DFT results

| Formula | System | Theory | Remark | Eigenvalue of the ¹³⁹La hyperfine interaction tensor with the smallest absolute value [MHz] | Intermediate-magnitude principal value of the HFC tensor A(¹³⁹La) [MHz] | Lanthanum-139 principal hyperfine constant Azz (largest in magnitude) [MHz] |
|---|---|---|---|---|---|---|
| hexagonal lanthanum oxide | Co_La defect, charge 0, spin 2, about Cs symmetry, nucleus: La with 7 O at 2.36 to 2.73 Å, 3.96 Å from the atom with the most spin, mean of 2 alike | HSE06 hybrid DFT | hardly checked against measurements for such a metal; the isotropic part lacks core polarization | 3.70 | 3.94 | 6.62 |